Simulation summary

AlCoNi2 (P4/mmm)
functional: DFT-HSE06
remark: doubtful: it includes the strain energy of another functional's geometry
E_form: -0.40 eV per atom

CdIn4Sb4Se (R3m)
functional: DFT-PBEsol
E_form: -0.15 eV per atom

Ba2LaTaO6 (R-3)
functional: MS2
remark: doubtful: it includes the strain energy of another functional's geometry
E_form: -3.13 eV per atom

NbPt2 (Fd-3m)
functional: DFT-r2SCAN
E_form: -0.32 eV per atom

C3Nb4Sn (P63/mmc)
functional: DFT-PBEsol
E_form: -0.61 eV per atom

AuCo4Ta (F-43m)
functional: DFT (LDA)
E_form: -0.16 eV per atom

Br2OS (P21/m)
functional: r2SCAN+D3(BJ)
E_form: -0.62 eV per atom

F6PbPd (R-3m)
functional: DFT-HSE06
E_form: -1.78 eV per atom